First-principles data

Compound, Symmetry, Case, Method, Volume [Å³/atom]
COS, R3m, at 0.5 GPa, DFT (LDA), 17.3